{"formula": "IrCu₈", "sg": "I4/mmm, no. 139", "case": "uniaxially strained by +1.5% along [110], zero transverse strain", "xc": "DFT-HSE06", "calculated VBM–CBM gap [eV]": 0.0}